Simulation summary

compound & symmetry & case & method & remark & result \\
\hline
ordered In$_{0.5}$Ga$_{1.5}$O$_3$ & R3 & ε$_{biax}$ = +3% in the (0001) plane & GFN1-xTB (tight binding) & - & volume 11.5 Å³ per atom \\
Hg$_2$HfSe$_4$ & I-4 & - & LDA & - & lowest optical phonon at the zone centre (negative if imaginary) 29.00 cm⁻¹ \\
Ni$_5$B$_3$O$_9$F & Cm & - & PBE+U & - & largest spin moment on one atom 1.810 μB \\
HfMoS$_2$Te$_2$ & P3m1 & ε$_{biax}$ = -0.8% in the (0001) plane & SCAN & - & density of states within about 0.2 eV of the Fermi level 0.363 states/eV per atom \\
cobalt monosilicide & P6$_3$/mmc & NiAs-type starting geometry & SevenNet-l3i5 (machine-learned potential) & - & volume 12.6 Å³ per atom \\
Mo$_2$CB & R-3m & - & LDA & - & formation energy -0.09 eV per atom \\
Ba$_2$CuTe$_3$ & P-6 & - & PBEsol+D3+SOC & - & density of states within about 0.2 eV of the Fermi level 0.836 states/eV per atom \\
BiVSe$_4$ & P2$_1$/m & relaxed from P21 & PET-OMat-S (machine-learned potential) & without LO-TO splitting & highest zone-center phonon frequency 378 cm⁻¹ \\